- In-Ga-Zn oxide (amorphous, 1:3:2 metal atomic ratio), O atom (bonded to 1 Ga and 2 Zn; 1.85 Å from the defect) at interstitial H (charge +1; as a hydroxyl; nearest metals Zn at 2.2 Å, Zn at 2.4 Å, In at 2.6 Å, Zn at 2.6 Å and Ga at 2.9 Å): LAK on r2SCAN geometries (remark: such values missed their lab check; a learned potential made the glass) C_Q(¹⁷O) 5.19 MHz